Calculated properties

Q: What does RPBE give for magnesium substituted for silicon at the (110) twin boundary in MnP-structured NiSi (one solute atom per 0.68 nm²) (remark: not checked against measurements)?
A: The min E_seg vs. substitutional solute in bulk NiSi (E_seg < 0: segregation favored) is -0.38 eV.

Task: estimate the scalar-relativistic r2SCAN result for the B + Na system (two neutral atoms in free space) (lowest electronic state found, relative to the separate atoms) (remark: not checked against measurements).
Answer: pair interaction energy at an interatomic distance of 0.6 Å 101.4 eV, pair interaction energy at an interatomic distance of 0.7 Å 59.86 eV, pair interaction energy at an interatomic distance of 0.8 Å 37.15 eV, pair interaction energy at an interatomic distance of 0.9 Å 24.27 eV, pair interaction energy at an interatomic distance of 1 Å 16.63 eV and pair interaction energy at an interatomic distance of 1.1 Å 11.81 eV

Q: What does PBEsol ΔSCF on r2SCAN+rVV10 geometries give for a C atom (bonded to 3 H and Si; one of 3 alike) of intact adsorbed SiMe3(NMe2) on clean Ge(100)-p(2×2) with buckled dimers (coverage 0.78 per nm²) (remark: not checked against measurements)?
A: The E_B(C 1s) − E_B(C 1s of C bonded to 3 H and one Si in SiMe3(NMe2) gas) is -0.22 eV.

Task: estimate the r2SCAN ΔSCF on HSE06 geometries result for an O atom (bonded to 2 Si at 1.60 to 1.68 Å with an angle of 146°; 3.0 Å from the defect's centre; 1.0 Å into the amorphous SiO2 from the Si/SiO2 interface at the channel's upper face) at a Si dangling bond (backed by three Si) (charge -1; 0.4 Å into the Si from the Si/SiO2 interface at the channel's upper face) in a stack of HfO2/SiO2 on Si(001) (model 2) (remark: atoms' shifts narrowly missed their lab check; one small model of the interface).
Answer: O 1s BE shift vs. the same atom without the defect -0.52 eV

Q: What does HSE give for V_O–V_O in monoclinic hafnia in No. 14 (in its lowest form at each charge) (remark: the supercell may bias an open shell's anisotropy; its two charges lie on unlike sites or axes; not checked against measurements)?
A: The (0/-1) charge transition level above the VBM at -1.5% hydrostatic volume change is 4.923 eV, the (0/-1) charge transition level above the VBM at +1.5% hydrostatic volume change is 4.923 eV, the defect level E(0/-1) − E_v, (001) biaxial strain of -2% is 5.019 eV, the defect level E(0/-1) − E_v, (001) biaxial strain of +2% is 4.895 eV, the ε(0/-1) − E_VBM under [100] uniaxial stress at -1% strain is 4.972 eV and the ε(0/-1) − E_VBM under [100] uniaxial stress at +1% strain is 4.856 eV.

Task: estimate the HSE06//r2SCAN+rVV10 result for the removal of one surface atom as H2O(g) on rearranged form of amorphous Al2O3 with F, after adsorbing 1.8 HF per nm² (1.11 nm² cell) (remark: not checked against measurements; a rebuilt layer, which a real surface needn't reach; an upper bound; one patch of a glass that a learned potential made).
Answer: lowest-energy removal cost among the sites examined, any ligands taken off the surface 1.38 eV

Task: estimate the LAK on r2SCAN geometries result for Si₃Ge (P-4m2) doped with carbon to 2.5×10²⁰ cm⁻³ (2.08% of the germanium sites) (ordered alloy, periodic array of neutral dopants, at the undoped r2SCAN lattice, no spin-orbit coupling) (remark: not checked against measurements).
Answer: folding-corrected conduction band slope dE/dk relative to the undoped band's, at the energy one electron per dopant would fill up to 0.98, spectral weight of the unfolded conduction band at the level corresponding to one electron per dopant 97 %, fraction of conduction-band weight on carbon at the level one electron per dopant would fill to 0.9 % and conduction-band character from the original atom on the dopant site before substitution, at the one-electron-per-dopant Fermi level 0.9 %

Q: What does HSE06//r2SCAN+rVV10 give for the removal of one surface atom as NH3(g) on AlN(10-10), with one NH2 on each top Al and one H on each top N, after adsorbing 8.6 HCl per nm² (0.93 nm² cell) (remark: not checked against measurements; an upper bound)?
A: The lowest-energy removal cost among the sites examined, any ligands taken off the surface is 0.55 eV.

Task: estimate the r2SCAN + harmonic transition-state theory result for oxygen vacancy near the a-Al₂O₃/a-InGaZn₄O₇ interface (0.4 Å into the amorphous Al2O3 from interface 2, total charge +2, reaction: H in the O vacancy + H on a nearby anion → the vacancy + H2) (remark: one path at one site in one model; an end point may not be fully relaxed; more than one step, with one saddle converged; only H's modes are counted; no tunnelling; not checked against measurements).
Answer: deuterium kinetic isotope effect (k_H/k_D) on the forward rate constant at 125 °C 2.5, deuterium kinetic isotope effect (k_H/k_D) on the forward rate constant at 400 °C 1.8, kinetic isotope effect on the reverse rate constant, k_H/k_D, at 125 °C 1.8 and kinetic isotope effect on the reverse rate constant, k_H/k_D, at 400 °C 1.7

Q: What does vdW-DF2 give for SiHMe3 adsorbed on bare Ir(111) (coverage 0.98 per nm², intact) (remark: the same calculation in r2SCAN+rVV10 missed its lab check; at best metastable, as a reacted form is lower in r2SCAN+rVV10)?
A: The adsorption energy E_ads (negative = exothermic) is -0.39 eV.

Q: What does rev-vdW-DF2//r2SCAN+rVV10 give for Mo(CO)6 adsorbed on β-Si3N4(0001) with 6.0 OH and 6.0 NH per nm² (coverage 0.67 per nm², intact) (remark: not checked against measurements; the surface is metastable, as it has a lower form)?
A: The adsorption energy E_ads (negative = exothermic) is -0.49 eV.

Q: What does r²SCAN give for O vacancy in amorphous Al₂O₃ stack with Pt(111) electrodes (9.0 Å from the electrode's outer plane at interface 2, in the amorphous Al2O3, at a site bonded to 3 Al, 9.9×10¹³ per cm²) (remark: one site in one model; the charge is unsure)?
A: The equilibrium defect charge state at the electrode's Fermi level is 2 e.